First-principles data

Ta4N5 (I4/m, No. 87), Be_N defect, lowest of the nonequivalent sites, elemental-reference or zero-vacancy-energy bounds for the rich limits, equilibrium with other compounds disregarded; PBEsol on r2SCAN geometries (remark: not checked against measurements); dissolution energy of Be from bulk Be (Ta-rich): 0.94 eV; dissolution energy of Be from bulk Be (N-rich): 3.21 eV